| Compound | Symmetry | Functional | Result |
|---|---|---|---|
| In₆Te₄SeS | Cm, monoclinic | SevenNet-l3i5+D3(BJ) (machine-learned potential) | bulk modulus 25 GPa |
| TiIrO₄ | Cmmm, orthorhombic | LAK | density of states within about 0.4 eV of the Fermi energy 0.347 states/eV per atom |